DFT results

Compound; Space group; Case; Theory; Remark; Effective mass of electrons [m0]; measured
vacancy-ordered double perovskite Cs2TeCl6; Fm-3m; +2% biaxial strain in the (001) plane; GLLB-SC; -; 0.84; -
Au2BiAsO8; C2, monoclinic; under uniaxial strain of +3% in the [100] direction, other dimensions fixed; PW91; -; 1.48; -
ZB InP; -; -; DFT (r2SCAN); -; 0.08; electron mass 0.078 m_e (zincblende)
ScAl3B2N6; P3m1, trigonal; under 16 GPa; DFT (PBE); -; 1.82; -
GaAl4P5; Imm2; +0.5% uniaxial strain along [010]; DFT-LDA; doubtful; 0.32; -
LaAlNb2O8; C2; -; DFT (PBEsol); -; 2.49; -
ZrSSe; P3m1, trigonal; -; LDA (VWN); -; 0.49; -
InLiH2F2; R3m, rhombohedral; -; optB88-vdW; -; 0.53; -
KBSi2O6; P212121, orthorhombic; under uniaxial strain of +3% in the [001] direction, other dimensions fixed; DFT (r2SCAN); -; 0.52; -
LiNbO3; C2/m, monoclinic; uniaxial [100] strain of -1.6%; DFT (PBE); -; 1.34; -
Cd2PI; -; atomically thin sheet, keeping the Cd2AsI lattice; DFT (PBE); -; 0.08; -
Li2TaNbO6; C2; +2% uniaxial strain along [010], other dimensions held; DFT (PBEsol); doubtful; 2.30; -
Mg2GeSnO6; Cc; +1.5% biaxial strain in the (100) plane, other dimensions held; AM05; -; 0.36; -
CaBaHf2O6; Amm2, orthorhombic; keeping the CaPbHf2O6 lattice; DFT (PBEsol); -; 0.56; -
YGaAl2N4; P-42m; -; RPBE; -; 0.24; -
SrBiSbO6; P312, trigonal; under 5 GPa; PBE+D3; -; 0.41; -
SnO2; Fddd; -; DFT (PBEsol); -; 0.37; SnO2 (P42/mnm): electron mass 0.3 m_e (density-of-states)
Li2PbHfSe4; Pmm2, orthorhombic; under 2 GPa; DFT (PBEsol); doubtful: the gap is so narrow that the bands may be inverted; 0.41; -
PbTiO4; Cmmm; -1.2% biaxial strain in the (001) plane; DFT (PBEsol); -; 0.30; -
SbSe2; C2/c; -; DFT (PBEsol); doubtful: the gap is so narrow that the bands may be inverted; 0.11; -
RbF; -; atomically thin sheet; vdW-DF-cx; doubtful; 0.60; -
half-Heusler TaFeSb; F-43m, cubic; uniaxial [110] strain of +1.5%; GLLB-SC; doubtful; 0.38; -
ordered CdTe0.25S0.75; P-43m, cubic; under uniaxial strain of +2.4% in the [111] direction, other dimensions fixed; DFT-LDA; -; 0.06; -
ordered Sc0.25Al0.75N; Pm-3m, cubic; -; DFT (PBEsol); -; 0.38; -
Cs3NbO8; I-42m, tetragonal; -; DFT (PBE); -; 1.92; -
Pb3ZrTi2O9; P4/mmm, tetragonal; -; DFT (r2SCAN); -; 0.79; -
GaAl2Sb3; I-4m2, tetragonal; uniaxial [001] strain of +0.5%; DFT (PBE); -; 0.07; -
LiBS2; R3m; at 8 GPa; mBJ; -; 0.47; -
K4SbNbO6; P3, trigonal; -; DFT (PBE); -; 1.70; -
PbSnI6; R3, rhombohedral; uniaxial [11-20] strain of -1.6%; PBEsol+D3; -; 0.94; -
MgZn2O3; Imm2; +2% uniaxial strain along [010], other dimensions held; vdW-DF; -; 0.25; -
B6N5P; P-6m2; -; DFT-LDA; -; 0.12; -